crystal  symmetry  system  method  remark  result
BeGeAs₂(11-20) slab  #160  5.7 Å film  DFT-LDA  -  surface energy 1.0 J/m2
CdZnTe₂  #115  point defect v_Zn⁰, 32-atom cell  DFT (PBEsol)  -  mean outward shift of the defect site's first shell of neighbours -0.189 Å; largest shift of a host atom 0.195 Å
Ba₄Ti₂PtO₁₀  #64  point defect v_Ti⁰, 34-atom cell, from the pure elements  SevenNet-0 (machine-learned potential)  -  defect formation energy 12.0 eV
GdN(110) slab  #225  7.0 Å film  DFT (PBEsol)  -  largest spin moment on one atom 6.795 μB
NiSi₂  #225  point defect Bi_Si, 1 in 16  DFT (PBEsol)  doubtful: it includes the strain energy of another functional's geometry  substitution energy 3.0 eV
BaCaTi₂O₆  #123  -  DFT (PBE)  -  volume 12 Å³/atom
HgSO₄  -  point defect Au_Hg in a sheet, 1 in 4  DFT (PBE)  -  substitution energy 1.7 eV
HfSnGeSiO8  P-1  -  DFT (PBEsol)  -  hole mass (harmonic mean over directions) 1.568 m_e